amorphous SiO2 with 4.1 OH per nm², reaction O-H* + O-Ru(C5H5)* → (O)2Ru* + CpH (later ligand exchange; following O-H* + RuCp2 → O-Ru(C5H5)* + CpH; the grafted Ru is bonded to one O and one OH of the surface), 1.45 nm² cell
functional: RPBE//r2SCAN+rVV10
remark: r2SCAN+rVV10 missed its lab check on barriers; a spin crossing wasn't calculated; may be largely strain; one patch of a glass that a learned potential made
ΔE‡: 1.23 eV
reverse barrier height with respect to the products in their adsorbed state: 0.27 eV
maximum uphill energy along the full pathway through desorption, from any state to any later one: 2.95 eV

Si(111) whose top-layer Si atoms each carry one H, etch step (*Si)3SiH + NH3(g) → (*Si)2SiH(NH2) + *SiH (NH3 breaking the Si-Si back bond), lateral cell area of 1.15 nm²
functional: r2SCAN+rVV10
remark: this method missed its lab check on barriers
intrinsic activation energy (relative to the adsorbed reactant): 1.78 eV
transition-state energy vs. reactants at infinite separation: 1.67 eV
reverse activation energy: 1.02 eV
overall activation barrier (maximum energy increase from any state to a subsequent one): 1.78 eV